Simulation summary

crystal  space group  system  theory  remark  result  observed
1T-hafnium disulfide  P-3m1  -  DFT (PBE)  -  theoretical smallest direct gap 1.784 eV  -
zinc chloride  -  two-dimensional crystal, -1% biaxial strain in its plane  PET-MAD-S 1.6 (machine-learned potential)  -  energy relative to the unstrained structure 1.478 meV per atom; average in-plane stress σ_2D (+ tensile, − compressive) -0.664 N/m  -
hafnium silicon telluride  P4/nmm  -  PBE+D3(BJ)  -  a-axis length 3.648 angstrom; c 9.360 angstrom; ρ 8.912 g/cm3; ⟨d_NN⟩ 2.746 angstrom  a = 3.67, c = 9.73 Å, density = 8.47 g/cm³ (calculated from lattice parameters)
Hf2ZrNbO8  Pmm2  -  SevenNet-0 (machine-learned potential)  without LO-TO splitting  highest optical phonon frequency at Γ 607 1/cm  -
CuGaSeTe  I212121  -  DFT-LDA  -  a-axis length 5.716 angstrom; cell parameter along the b axis 5.727 angstrom; c 11.39 angstrom; ρ 6.055 g/cm3; ⟨d_NN⟩ 2.424 angstrom; shortest Se nearest-neighbour distance 2.373 angstrom  -
indium monotelluride  I4/mcm  +3% biaxial strain in the (001) plane  DFT (PBEsol)  without LO-TO splitting  highest optical phonon frequency at Γ 182 1/cm  -
CoFe3  P4/mmm  -  DFT (PBEsol)  -  D(E) averaged from about 0.2 eV below to about 0.2 eV above E_F 0.648 states/eV per atom; average Fermi velocity 3.238 10⁵ m/s; spin polarisation in the vicinity of the Fermi level -1.46 %; maximum local spin moment 2.528 Bohr magnetons  -
AuCuNiSn  Pmn21  -  MACE-MPA-0 (machine-learned potential)  -  softest optical mode frequency at q = 0 (negative if unstable) 59.54 1/cm  -
VNbO4  Cmmm  -  DFT-LDA  -  magnetic moment 0.29 μB per atom  -
MoW2S9  Cmmm  -  r2SCAN meta-GGA  -  mean atomic volume 27.6 Å3/atom  -
In3GaAsSb3  Pmm2  +3.6% shear strain between [100] and [010]  r2SCAN meta-GGA  -  energy relative to the unstrained structure 2.100 meV per atom; shear stress 0.603 GPa  -
NiRuAl2  P4/mmm  -  PW91  -  theoretical bandgap energy 0.00 eV  -
In2ClBr  Amm2  -  HSE06@PBE  -  theoretical bandgap energy 1.09 eV  -
HgZn5S6  P3m1  -  PBE0  -  theoretical smallest direct gap 2.604 eV  -
Ga5AlN3Sb3  Pm  -  DFT (PBE)  -  ΔE_f -0.09 eV atom⁻¹  -
Be3ZnS3Se  R3m  -  DFT (PBEsol)  -  mean atomic volume 16.1 Å3/atom  -